Calculated properties

compound, method, result
NaF(100)/GaP(110) heterointerface, r2SCAN+rVV10 with HSE06 band edges, VBO (NaF relative to GaP) -4.99 eV; CBO (NaF relative to GaP) 1.63 eV
Si2N2O(100)/Mg2PN3(100) heterointerface, r2SCAN+rVV10 with HSE06 band edges, VBO (Si2N2O relative to Mg2PN3) -2.56 eV; CBO (Si2N2O relative to Mg2PN3) -1.05 eV